Computed values

Compound & Space group & Case & Theory & Result \\
\hline
In2LaRbCl6 & No. 146 & +0.8% isotropic strain within the (10-10) plane & r²SCAN & lattice constant c 19.32 Å; density 3.064 g/cm³; mean distance to the nearest neighbour 2.895 Å; shortest distance from La to its first shell of neighbours 2.778 Å; longest distance from La to its first shell of neighbours 2.832 Å; strain normal to the (10-10) plane -1.075 % \\
CrRh4 & I4/m & -1% uniaxial strain along [100] & r²SCAN & lattice constant c 3.820 Å; density 11.33 g/cm³; mean distance to the nearest neighbour 2.654 Å; shortest distance from Cr to its first shell of neighbours 2.647 Å; longest distance from Cr to its first shell of neighbours 2.696 Å; mean transverse strain 0.304 % \\
Ba2SeH2 & No. 139 & -0.5% isotropic strain within the (100) plane & HSE & lattice constant c 13.77 Å; density 4.910 g/cm³; mean distance to the nearest neighbour 2.797 Å; shortest distance from Ba to its first shell of neighbours 2.625 Å; longest distance from Ba to its first shell of neighbours 2.630 Å; strain normal to the (100) plane 0.189 % \\
Cu4SSeTe2 & No. 156 & +1% isotropic strain within the (10-10) plane & r²SCAN & lattice constant c 13.58 Å; density 5.963 g/cm³; mean distance to the nearest neighbour 2.368 Å; shortest distance from Se to its first shell of neighbours 2.316 Å; longest distance from Se to its first shell of neighbours 2.392 Å; strain normal to the (10-10) plane -1.488 % \\